DFT results

| Compound | Symmetry | System | Theory | Migration barrier for interstitial O along the easiest path, by a learned potential [eV] |
|---|---|---|---|---|
| rhombohedral Ta3C | R-3m | ion: O, by: interstitial, directions: 1 | a learned potential (on structures that it relaxed and DFT didn't) | 1.16 |